First-principles data

| formula | symmetry | system | theory | remark | result |
|---|---|---|---|---|---|
| niobium pentafluoride | I4/m | - | HSE06 | - | theoretical band gap 6.46 eV |
| VSn2S6 | - | sheet | PBEsol | doubtful | lattice parameter along the a axis 3.480 Å; unit-cell edge length b 18.84 Å; average nearest-neighbour interatomic distance 2.435 Å; thickness excluding van der Waals radii 3.042 Å; shortest S–neighbor distance in the first coordination shell 2.330 Å; longest center-to-vertex distance in the S coordination polyhedron 2.611 Å |
| hexagonal WSi2 | P6222 | - | PBE | - | energy relative to the MoSi2-type phase 68.28 meV per atom |
| HfTi2Ni2Si3 | Pm | - | vdW-DF | - | DOS within ~0.2 eV of E_F 0.977 states/eV per atom |
| molybdenum monoarsenide | I41md | - | MACE-MPA-0 (machine-learned potential) | - | C44 86.46 GPa |
| cubic SrF2 | Fm-3m | +2.4% biaxial strain in the (110) plane, other dimensions held | rSCAN | - | theoretical minimum direct band gap 7.402 eV |
| Hg2SSe | P3m1 | biaxially strained by +1.2% in the (0001) plane | PBEsol | - | cell volume per atom 27.6 A^3/atom |
| ScIn3O6 | R3 | - | PBEsol | - | cell volume per atom 12.5 A^3/atom |